When Au₁₅In₂Sr₂ (R3̄m) is calculated with r²SCAN, the small-sphere absorption in water over the 400–700 nm range is 25 μm²/μm³ and the small-sphere absorption in water over the 700–1350 nm range is 3.6 μm²/μm³.

When B₆Ba₈N₁₂Sr (Pm3̄m) is calculated with r²SCAN, the first-neighbor distance r(B–N) is 1.34 angstrom, the first-neighbor distance r(Sr–N) is 2.64 angstrom and the first-neighbor distance r(Ba–N) is 2.79 angstrom.

We ran r²SCAN+rVV10 on C₄H₉Cl₃Sn (P2₁/m) and found that its conduction-band effective mass at 5° from [101̄] is 1.2 m_e, its effective electron mass in the b direction is 1.5 m_e and its conduction-band effective mass at 19° from [101] is 4.1 m_e.

We ran r²SCAN+rVV10 on the Mössbauer hyperfine parameters of 121Sb in Ca₅In₂Sb₆ (Pbam) and found that its mean IS (vs. InSb) is 0.57 mm/s.

When ZrVAs (Pnma) is calculated with r²SCAN, the electron occupation of the 4d subshell per zirconium atom is 3.3, the occupied Zr 4d band center relative to the Fermi level is -2.57 eV, the electron occupation of the 3d subshell per vanadium atom is 4.0, the occupied V 3d band center relative to the Fermi level is -1.84 eV, the electron occupation of the 4s subshell per arsenic atom is 1.5 and the occupied As 4s band center relative to the Fermi level is -12.40 eV.

When Y2Cu2Ag (P4/mbm) is calculated with r²SCAN, the N_4d(EF) of Y in states/(eV·Y atom) is 1.36, the N_3d(EF) of Cu in states/(eV·Cu atom) is 0.080 and the N_4d(EF) of Ag in states/(eV·Ag atom) is 0.042.

When Ca4Zn3FeSi8O24 (P1) is calculated with r²SCAN+U, the Vzz at the Fe nucleus is 19.4 ×10²¹ V/m² and the Fe quadrupolar asymmetry parameter ηQ is 0.17.

When CsO₇P₂Ti (P2₁/c) is calculated with r²SCAN+U, the mean local plus induced spin moment per Ti atom is 1 μB.